First-principles data

## OH on non-crystalline Al2O3 with 7.2 F per nm², adsorbed as the whole molecule, 0.90 per square nanometre
RPBE-D3//r²SCAN+rVV10 results
remark: not checked against measurements; one small patch, and a learned potential made the glass; the surface is metastable, as it has a lower form
energy of adsorption, negative when adsorption is favorable: -1.74 eV

## IrSi (iridium monosilicide) in Pnma, No. 62, Ir-rich by 0.2 at.%
r²SCAN + dilute-defect thermodynamics results
remark: this method missed its lab check on diffusion in compounds; the perfect crystal would probably distort at 0 K; the crystal distorts easily, so it may depend on the cell; may not be converged with the cell's size
effective activation energy for diffusion via Si vacancies along the b axis at 300 °C (formation + migration): 2.17 eV
effective activation energy for diffusion along b via the Ir antisite-vacancy pair at 300 °C (formation + migration): 1.21 eV
sum of effective formation and migration energies for Ir interstitial diffusion along b at 300 °C: 2.84 eV
sum of effective formation and migration energies for Si interstitial diffusion along b at 300 °C: 4.61 eV

## CHNH2(a) → NH2(a) + CH(a), θ-CuAl2(001), Al termination
harmonic transition-state theory on optB88-vdW//rev-vdW-DF2 results
remark: the same calculation in rev-vdW-DF2 missed its lab check on barriers
decadic logarithm of the forward rate coefficient in s⁻¹ at 200 °C: 4.5
decadic logarithm of the forward rate coefficient in s⁻¹ at 300 °C: 6.1
decadic logarithm of the forward rate coefficient in s⁻¹ at 400 °C: 7.3
log10 of the backward rate constant in site⁻¹ s⁻¹ at 300 °C and unit coverages: -2.9

## amorphous In-Ga oxide (In:Ga = 1:5), In atom (bonded to 6 O; 3.87 Å from the defect) at interstitial H (charge -1; as H on metal; nearest metals Ga at 1.6 Å, In at 2.5 Å, Ga at 3.0 Å, Ga at 3.2 Å and Ga at 3.5 Å)
DFT (r2SCAN) results
remark: such values missed their lab check, which had only other elements; a learned potential made the glass; usually not the lowest form at this charge
quadrupole coupling constant C_Q of ¹¹⁵In: 155 MHz
quadrupolar asymmetry: 0.66